{"compound": "a free-standing (100) film of 6 cation layers cut from polar orthorhombic (Pca21) HfO2", "system": "polar axis c, with 1 HCl taken up on each face per 25 Å² cell", "method": "one-shot HSE06 on r²SCAN+rVV10 orbitals and geometries", "remark": "not checked against measurements", "surface energy (mean of both faces, relative to the crystal and free HCl at 0 K) [J/m2]": 0.67, "energy relative to the bulk monoclinic (P21/c) phase and free HCl at 0 K [meV per cation]": 247.9, "energy of the crystal that it was cut from relative to the bulk monoclinic (P21/c) phase [meV per cation]": 71.9, "energy change from the bare film (per HCl taken up, negative if favorable) [eV]": -1.358}
{"compound": "vacuum-separated ZrO2 (001) slab containing 6 cation layers and constructed from the monoclinic structure (space group P21/c)", "system": "each surface carrying 1 added NH3 per 27 Å²", "method": "LDA on r²SCAN+rVV10 geometries", "remark": "not checked against measurements", "surface energy (mean of both faces, relative to the crystal and free NH3 at 0 K) [J/m2]": 0.67, "energy relative to the bulk monoclinic (P21/c) phase and free NH3 at 0 K [meV per cation]": 187.1, "energy change from the bare film (per NH3 taken up, negative if favorable) [eV]": -1.959}
{"compound": "hexagonal titanium", "space_group": "P63/mmc, No. 194", "system": "(01-19)-oriented surface, stepped surface with (0001) terraces, unreconstructed", "method": "DFT-PBEsol", "remark": "not checked against measurements", "surface energy [J/m2]": 2.23, "experimental value": "Ti (phase not stated): mean surface energy = 1.7 J/m² (high temperature, printed temperature unit doubtful)"}
{"compound": "CoSi2", "system": "(153) surface, fluorite structure, unreconstructed, terrace ending in a whole Si-Co-Si layer, vicinal to (111), third lowest-energy edge termination in PBEsol at midway chemical potentials, whose least coordinated atom is Co with 4 neighbours, with 1 fewer Si atom per period than the crystal and its terraces would have", "method": "r²SCAN+rVV10 on rescaled PBEsol geometries", "remark": "not checked against measurements", "surface energy (chemical potentials midway between the pure elements' limits) [J/m2]": 2.60}
{"compound": "free-standing (100) slab of nonpolar orthorhombic (Pbcn) Hf0.5Zr0.5O2 with 4 cation layers", "system": "pristine surface, alternating planes of hafnium and zirconium, indexed using lattice parameters 4.9, 5.7 and 5.2 Å", "method": "one-shot HSE06 on r²SCAN+rVV10 orbitals and geometries", "remark": "not checked against measurements", "surface energy (mean of both faces) [J/m2]": 1.88, "energy relative to the bulk monoclinic (P21/c) phase [meV per cation]": 954.4, "energy of the crystal that it was cut from relative to the bulk monoclinic (P21/c) phase [meV per cation]": 82.2}
{"compound": "cubic titanium nitride", "space_group": "Fm-3m, No. 225", "system": "(112)-oriented surface, unreconstructed stepped surface with N-terminated (111) terraces, edge termination ranked second in stability by PBEsol at midpoint chemical potentials, minimum coordination number 3 (on Ti), N-deficient by 1.3 atoms per period vs. bulk and terraces", "method": "LDA on rescaled PBEsol geometries", "remark": "not checked against measurements", "surface energy (chemical potentials midway between the pure elements' limits) [J/m2]": 3.49}
{"compound": "cubic cobalt monosilicide", "space_group": "P213, No. 198", "system": "(310)-oriented surface, outer planes as cut: Co/Si/Si/Co at depths of 0.0/0.1/0.3/0.5 Å", "method": "RPBE//rev-vdW-DF2", "remark": "not checked against measurements", "surface energy [J/m2]": 1.81}
{"compound": "a free-standing (11-20) film of 5 cation layers cut from wurtzite (P63mc) ZnO", "system": "bare", "method": "HSE06 on r²SCAN+rVV10 geometries", "remark": "not checked against measurements", "surface energy (mean of both faces) [J/m2]": 1.04, "energy relative to the bulk wurtzite (P63mc) phase [meV per cation]": 379.2, "magnitude of the difference between its faces' vacuum levels [eV]": 0.00}
{"compound": "anatase TiO2 (112) (bulk I41/amd, free-standing slab, 8 cation layers)", "system": "clean slab", "method": "PBEsol on r²SCAN+rVV10 geometries", "remark": "not checked against measurements", "surface energy (mean of both faces) [J/m2]": 0.88, "magnitude of the difference between its faces' vacuum levels [eV]": 0.02}
{"compound": "free-standing (01-11) film of 6 cation layers cut from hexagonal (P-3m1) La2O3", "system": "Miller indices referred to a 3.9 × 3.9 × 6.1 Å cell, clean surface", "method": "one-shot HSE06 on r²SCAN+rVV10 orbitals and geometries", "remark": "not checked against measurements", "surface energy (mean of both faces) [J/m2]": 0.67, "energy relative to the bulk hexagonal (P-3m1) phase [meV per cation]": 191.7}
{"compound": "substrate-free film with 6 layers of cations cut parallel to (100) from a theta-phase Al2O3 crystal (C2/m)", "system": "Miller indices referred to a 11.8 × 2.9 × 5.6 Å cell, clean surface", "method": "r²SCAN+rVV10", "remark": "not checked against measurements", "surface energy (mean of both faces) [J/m2]": 1.00, "energy relative to the bulk α (corundum, R-3c) phase [meV per cation]": 246.0, "energy of the crystal that it was cut from relative to the bulk α (corundum, R-3c) phase [meV per cation]": 76.9, "magnitude of the difference between its faces' vacuum levels [eV]": 0.00}
{"compound": "hexagonal ruthenium", "space_group": "P63/mmc, No. 194", "system": "(30-32)-oriented surface, vicinal surface without reconstruction, (10-11) terraces ending in two closely spaced planes, edge termination most favoured by PBEsol, whose most undercoordinated atom is 8-coordinate Ru", "method": "RPBE on rescaled PBEsol geometries", "remark": "not checked against measurements", "surface energy [J/m2]": 2.75}